- RuGe2 (I4/mcm, No. 140): PET-OMat-S (machine-learned potential) formation energy -0.14 eV/atom
- IrGa2 (Immm, No. 71): MS-B86bl formation energy -0.39 eV/atom